r2SCAN on r2SCAN+rVV10 geometries gives an isolated slab with 8 metal-atom layers built from bulk P42/nmc HfO2 in the (112) orientation (indexed in a 3.6 × 3.6 × 5.2 Å basis, double-sided HCl adsorption, 1 per side per 36 Å² cell) (remark: not checked against measurements; it may have no barrier to the lower form; sensitive to the arrangement of H; only metastable) an absolute electrostatic potential energy difference between the vacuum regions on either side of the slab of 0.01 eV.

PBEsol on r2SCAN+rVV10 geometries predicts that a free-standing (101) film of 5 cation layers cut from tetragonal (P42/nmc) ZrO2 (indexed on a 3.6 × 3.6 × 5.2 Å cell, with 3 H2O taken up on each face per 45 Å² cell) (remark: not checked against measurements; sensitive to the arrangement of H) has an absolute electrostatic potential energy difference between the vacuum regions on either side of the slab of 0.00 eV.